Calculations on HfNbTi2C4 [P2/m, no. 10] with PBEsol+DMFT yield a calculated E_g of 0.0 eV.
Calculations on SrSc2HfO6 [R3] with HISS yield an effective mass of electrons of 1.05 m0.
With MACE-MPA-0 (machine-learned potential), we obtain for Ca2SnSe2S [Imm2] (+2.25% biaxial strain in the (001) plane) a strain-induced change in total energy of 7.129 meV/atom and a mean biaxial stress (tension positive) of 1.882 GPa.
Calculations on CsRbLiRhBr6 [P3m1, no. 156] with WC yield a calculated E_g of 1.4 eV.
Calculations on zinc-blende cadmium monosulfide (+1.5% uniaxial deformation along [111]) with GW (G0W0@HSE06) yield a calculated direct gap E_g,dir of 2.449 eV. In the lab, unstrained CdS (zincblende, F-43m) shows a band gap of 2.4 eV (300 K, direct).
With GGA-PBEsol, we obtain for CsCl-type CaPd [Pm-3m] a Poisson's ratio (Hill) of 0.350, a longitudinal sound velocity v_l (polycrystalline) of 3.953 km/s, an aggregate shear-wave velocity V_S of 1.898 km/s and a Debye temperature from elastic wave velocities of 230.6 K.
With r²SCAN, we obtain for La2NiSi3 [Pmm2, no. 25] (constrained to the Sr2NiSi3 lattice) an electron-phonon coupling parameter of 0.542 and a 300 K electron mean free path of 3.362 nm.
Calculations on CdHgZn4S6 [P3m1, no. 156] with r²SCAN yield an effective mass of electrons of 0.18 m0.
Calculations on KSnH [P21/m] with GGA-PBEsol yield an aggregate shear-wave velocity V_S of 1.721 km/s and a Debye temperature from elastic wave velocities of 191.1 K.
Calculations on BaIrNiCu [R3m, no. 160] with HISS yield a lowest optical-branch frequency at the BZ center (negative for an imaginary mode) of 45.11 cm⁻¹.
Calculations on aluminum monophosphide [P4_2/mnm, no. 136] (-1.5% uniaxial deformation along [001]) with HSEsol yield a calculated direct gap E_g,dir of 2.756 eV. Experimentally, unstrained AlP (zincblende, F-43m) has a smallest direct gap of 3.62 eV (300 K, excitonic gap, photoluminescence).
Calculations on Sr2CdSe3 [Immm, no. 71] with r2SCAN0 yield an average volume per atom of 28 A^3/atom.
Calculations on CdAl4As4Se [R3m, no. 160] with r²SCAN (remark: doubtful) yield a c-axis phonon thermal conductivity κ_ph at T = 300 K of 5.024 W/(m·K).
Calculations on IrPtGe [F-43m, no. 216] with GGA-PBEsol yield a lowest optical-branch frequency at the BZ center (negative for an imaginary mode) of 165.5 cm⁻¹.
With GGA-PBEsol, we obtain for Ga2AsBi [I-42d, no. 122] (constrained to the Al2AsBi lattice) a lowest optical-branch frequency at the BZ center (negative for an imaginary mode) of 43.42 cm⁻¹.
Calculations on Sc3AlO [P6_3/mmc, no. 194] with HSE yield a density of states N(E) averaged over approximately E_F ± 0.2 eV of 0.719 states/eV per atom, a Hill shear modulus of 69.80 GPa, a Young's modulus (Voigt–Reuss–Hill average) of 169.2 GPa, an elastic stiffness constant C11 of 201.3 GPa, an elastic stiffness constant C12 of 53.94 GPa and an elastic stiffness constant C13 of 41.00 GPa.